## Mo(111) with adsorbed SiN(CH3)2
RPBE//rev-vdW-DF2 results
remark: the same calculation in rev-vdW-DF2 missed its lab check
E_f (vs. CH4(g), NH3(g), SiH4(g), H2(g)): 0.34 eV

## N on O's site in amorphous InGaZnO4, at an O site originally bonded to Ga at 1.89 Å, Zn at 1.95 Å, In at 2.12 Å, Fermi level at the conduction band minimum, against ½N2 and ½O2
HSE06 (relaxed in HSE06) results
remark: a learned potential made the glass; not checked against measurements, and a related check on crystals missed; one site in one model
formation energy at charge 0: 4.74 eV
formation energy at charge -1: 3.80 eV

## Ru(0001) with adsorbed CH3C(O)NCH
RPBE//rev-vdW-DF2 results
remark: the same calculation in rev-vdW-DF2 missed its lab check
E_f (vs. CH4(g), NH3(g), H2O(g), H2(g)): 4.32 eV

## Rh(211) with adsorbed NBN
optB88-vdW//rev-vdW-DF2 results
remark: the same calculation in rev-vdW-DF2 missed its lab check
E_form (ref. NH3(g), BH3(g), H2(g)): -1.11 eV